Simulation summary

crystal	space group	system	theory	remark	result
wurtzite gallium nitride	No. 186	F atom occupying a N lattice site paired with a P atom occupying a N lattice site	HSE06	shallow levels aren't counted	highest stable charge state q_max 2 e; minimum stable defect charge q 0 e
beta-silicon nitride	No. 176	Hf atom occupying a Si lattice site paired with a Mg atom occupying a Si lattice site	HSE06	the host may rearrange around Hf_Si–Mg_Si(+1); shallow levels aren't counted	highest stable charge state q_max 1 e